Formula  Space group  System  Functional  Remark  Largest single-site spin moment (m_max) [μ_B]
CsKNa2Te2  P4mm  neutral vacant Cs site, 24-atom cell  mTASK  -  0.088
Cr2N5Zr3  C2/m  -  HISS  -  2.908
UNCl (uranium nitride chloride)  P4/nmm  (100) surface plane, 7.6 Å film  r2SCAN  -  2.125
ClMnS2Sb  Pnma  -  r2SCAN+rVV10  not the ground state  4.492
GeO4U  I41/a  (001) surface plane, 11.0 Å film  PBEsol  -  2.040
FeRuSnZr  F-43m  (110) surface plane, 4.4 Å film  HSE06  -  2.796
sanmartinite (zinc tungstate)  -  P substituting for Zn, 1 in 8  PBEsol  doubtful: two programs disagree under PBEsol  0.288
SrCaZnPAs  Cmc21  neutral Zn-on-P antisite, 30-atom cell  PBEsol  doubtful: the result may have an error that comes from the set-up or the analysis  0.129